Simulation summary

With GGA-PBE, we obtain for SnSi7 in R3 an a of 9.735 Å, a unit cell dimension c of 5.823 Å, a density of 3.287 g cm⁻³ and a mean NN distance of 2.388 Å. With GGA-PBEsol, we obtain for monoclinic Sn2Ni3Ag2 in C2/m an a of 11.73 Å, a length of lattice vector b of 3.991 Å, a unit cell dimension c of 5.302 Å, a density of 8.963 g cm⁻³, a mean NN distance of 2.548 Å and a cell angle beta (conventional cell) of 110.0 degrees. With GGA-PBEsol, we obtain for InGaPAs in P3m1 (+1% biaxial strain in the (11-20) plane) an a of 4.092 Å, a unit cell dimension c of 6.771 Å, a density of 4.952 g cm⁻³, a mean NN distance of 2.441 Å, a shortest As–neighbor distance in the first coordination shell of 2.487 Å and a distance from arsenic to the furthest atom in its first coordination sphere of 2.654 Å. With PBE+U, we obtain for tetragonal NiAs2O4 in P4_2/mbc an a of 8.352 Å and a unit cell dimension c of 5.776 Å. Experimentally, it has a = 8.22, c = 5.62 Å (Pb3O4 type). With GGA-PBEsol, we obtain for ScGaN2 in P3m1 (+1.5% biaxial strain in the (11-20) plane) an a of 3.386 Å, a unit cell dimension c of 5.313 Å, a density of 4.555 g cm⁻³, a mean NN distance of 1.992 Å, a shortest Ga–neighbor distance in the first coordination shell of 1.955 Å and a distance from gallium to the furthest atom in its first coordination sphere of 2.037 Å. With r2SCAN meta-GGA, we obtain for MgZn3O4 in R3m an a of 3.223 Å, a unit cell dimension c of 31.48 Å, a density of 5.002 g cm⁻³ and a mean NN distance of 1.969 Å. With GGA-PBEsol, we obtain for monoclinic Ga2AlInS6 in Cm (-0.75% uniaxial strain along [010]) an a of 15.75 Å, a length of lattice vector b of 3.650 Å, a unit cell dimension c of 7.064 Å, a density of 3.956 g cm⁻³, a mean NN distance of 2.315 Å and a shortest Al–neighbor distance in the first coordination shell of 2.369 Å. Calculations on ZrSiO4 in C2 with GGA-PBEsol (remark: doubtful) yield an a of 5.845 Å, a length of lattice vector b of 10.12 Å, a unit cell dimension c of 9.466 Å and a ⟨d⟩ from the Zr site to its 4 NNs of 1.937 Å. Calculations on tetragonal SnCdS2 in P4mm (at 1 GPa) with rev-vdW-DF2 yield an a of 5.000 Å, a unit cell dimension c of 3.744 Å, a density of 5.239 g cm⁻³, a mean NN distance of 2.642 Å, a shortest Sn–neighbor distance in the first coordination shell of 2.807 Å and a distance from tin to the furthest atom in its first coordination sphere of 2.807 Å. Calculations on a 2D form of CrBr3 with GGA-PBE yield an a of 6.436 Å, a mean NN distance of 2.519 Å and a thickness between the outermost atoms of 2.876 Å. With GGA-PBEsol, we obtain for rhombohedral SnBi2NiO6 in R3 an a of 5.670 Å, a unit cell dimension c of 13.93 Å, a density of 8.878 g cm⁻³ and a mean NN distance of 2.099 Å. With GGA-PBE, we obtain for Fe4Co3Ni in Cmmm (-1.5% uniaxial strain along [010]) an a of 5.680 Å, a length of lattice vector b of 11.10 Å, a unit cell dimension c of 2.909 Å, a density of 8.310 g cm⁻³, a mean NN distance of 2.456 Å and a shortest Ni–neighbor distance in the first coordination shell of 2.474 Å. With GGA-PBE, we obtain for rhombohedral Al2AsSb in R3m an a of 4.226 Å, a unit cell dimension c of 20.74 Å, a density of 3.892 g cm⁻³ and a mean NN distance of 2.540 Å. Calculations on TiV3Co4Si4 in Pm (+0.8% uniaxial strain along [100]) with GGA-PBEsol yield an a of 5.976 Å, a length of lattice vector b of 3.544 Å, a unit cell dimension c of 6.767 Å, a density of 6.358 g cm⁻³, a mean NN distance of 2.322 Å and a shortest Si–neighbor distance in the first coordination shell of 2.217 Å. Calculations on hexagonal NiHf3 in P6_3/mmc (at 5 GPa) with GGA-PBEsol yield an a of 5.830 Å, a unit cell dimension c of 4.810 Å, a density of 13.94 g cm⁻³, a mean NN distance of 2.833 Å and a ⟨d⟩ from the Ni site to its 12 NNs of 2.908 Å. With GGA-PBEsol, we obtain for Ti3PtSi4 in Pm (+2% biaxial strain in the (001) plane) an a of 5.022 Å, a length of lattice vector b of 3.789 Å, a unit cell dimension c of 6.164 Å, a density of 6.393 g cm⁻³, a mean NN distance of 2.494 Å and a shortest Si–neighbor distance in the first coordination shell of 2.464 Å.